Computed values

We ran r²SCAN+U on AlSc3Co2O8 (space group P4332, No. 212) and found that its bulk modulus is 174 GPa.
When NiCaSi (space group P4/nmm, No. 129) is calculated with r2SCAN, the bulk modulus is 68 GPa.